Within DFT (r2SCAN), Rb2Li2Cd2Se3S (space group #5) is found to have an effective mass of electrons of 0.23 m_0. Li2TlBiO4 (space group I-42m) was studied in GAM (remark: doubtful: it relaxed to a cell whose proportions differ from the given one's by over 8%), where its effective mass of electrons equals 1.73 m_0. K2TaBiO6 (space group #225) was studied in rev-vdW-DF2, where its effective mass of electrons equals 0.26 m_0. CuAl3P2S2 (space group #115) was studied in DFT (r2SCAN) (remark: doubtful), where its effective mass of electrons equals 0.41 m_0. Within MS1, InAl2AsP2 (space group #156) is found to have an effective mass of electrons of 0.35 m_0. Within hybrid DFT (HSE06), Pb3Mg2S5 (space group #166) is found to have an effective mass of electrons of 0.32 m_0. Within WC, HgZn3S2Se2 (space group Amm2) is found to have an effective mass of electrons of 0.07 m_0. Within DFT (r2SCAN), Ga6As5Sb (space group #25) is found to have an effective mass of electrons of 0.04 m_0. Be2Zn2STe3 (space group P-4m2) was studied in DFT (LDA), where its effective mass of electrons equals 0.18 m_0. Within vdW-DF3-opt1, Mg2CdZnTeSe3 (space group #25) is found to have an effective mass of electrons of 0.13 m_0. Within DFT-PBEsol, ordered Ba0.8Ca0.2S (space group #139) is found to have an effective mass of electrons of 0.44 m_0. Within DFT (LDA), ScAgS2 (space group #156) is found to have an effective mass of electrons of 0.76 m_0. Ag2Cd2In2TeSe5 (space group #1) was studied in HISS+SOC, where its effective mass of electrons equals 0.12 m_0. Within DFT (LDA), LuAuSSe (space group #166) is found to have an effective mass of electrons of 0.20 m_0. Ba2Ag5BiS6 (space group #12) was studied in r2SCAN+D3(BJ)-ATM, where its effective mass of electrons equals 0.60 m_0. gallium vanadate (space group #82) was studied in DFT (r2SCAN), where its effective mass of electrons equals 2.02 m_0.